Calculated properties

| formula | symmetry | theory | volume [Å³/atom] |
|---|---|---|---|
| Ca3Ag2Al | #65 | BEEF-vdW | 26.5 |